DFT results

crystal & theory & remark & log10 of the rate constant of the forward reaction in s⁻¹ at 200 °C & log10 of the rate constant of the forward reaction in s⁻¹ at 300 °C & log10 of the rate constant of the forward reaction in s⁻¹ at 400 °C \\
\hline
the reaction Rh(cyclo[CCHCHCHCH])(C2H4)2* → Rh(C2H4)2* + cyclo[CCHCHCHCH]* on Rh(111) & harmonic transition-state theory on rev-vdW-DF2 & this method missed its lab check on barriers; an adsorbate's ring lies on the surface, and has nearly left its metal; the saddle has no imaginary mode on a rigid slab & 7.2 & 8.2 & 8.9 \\